Calculated properties

Calculations on gaseous Fe(C4H6)(CO)3⁺ (cation of: (butadiene)tricarbonyliron) with ωB97M-V//ωB97X-D3(BJ) yield a ground state multiplicity M of 2.

Calculations on gaseous CCl with ωB97M-V//PBE0-D3(BJ) yield an electronic ground-state spin multiplicity of 2.

With ωB97M-V//ωB97X-D3(BJ), we obtain for gaseous Co(acac)2 (name: bis(acetylacetonato)cobalt) a ground state multiplicity M of 4.

Calculations on gaseous Zr(NH2)2 (name: diamidozirconium) with ωB97M-V//ωB97X-D3(BJ) (remark: a ground state's spin is unsure; spin-contaminated) yield a ground state multiplicity M of 1.

Calculations on gaseous CoI(CO)4 with ωB97M-V//PBE0-D3(BJ) yield an electronic ground-state spin multiplicity of 1.

With ωB97M-V//ωB97X-D3(BJ), we obtain for gaseous Ta(NtBu)(NMe2)2⁻ (anion of: (tert-butylimido)bis(dimethylamido)tantalum) a ground state multiplicity M of 1.

With ωB97M-V//ωB97X-D3(BJ), we obtain for gaseous HfI(NMe2)2⁺ (cation of: bis(dimethylamido)iodohafnium) a ground state multiplicity M of 1.

With ωB97M-V//ωB97X-D3(BJ), we obtain for gaseous CoF4⁺ (cation of: cobalt tetrafluoride) (remark: a ground state's spin is unsure) a ground state multiplicity M of 7.

With ωB97M-V//ωB97X-D3(BJ), we obtain for gaseous FeH2⁻ (anion of: iron dihydride) a ground state multiplicity M of 4.

With ωB97M-V//PBE0-D3(BJ), we obtain for gaseous PtBr3 an electronic ground-state spin multiplicity of 2.

Calculations on gaseous NHF⁻ (in loosely held pieces, anion of: fluorohydridonitrogen) with ωB97M-V//ωB97X-D3(BJ) yield a ground state multiplicity M of 3.

Calculations on gaseous RuHF2⁻ (anion of: difluorohydridoruthenium) with ωB97M-V//ωB97X-D3(BJ) yield a ground state multiplicity M of 3.